Al0.65B0.35O1.5 glass by r²SCAN+rVV10 (remark: a learned potential made the glass) => ρ 2.808 g cm⁻³, elastic modulus 121.409 GPa, ⟨CN_cation⟩ 4.117, average bond length 1.702 Å, formation energy -2.964 eV atom⁻¹
amorphous Ta53Al31Nb16 oxide by r²SCAN with HSE06's shift (remark: a learned potential made the glass) => theoretical optical band gap (Tauc) 4.495 eV, refractive index at 633 nm 2.001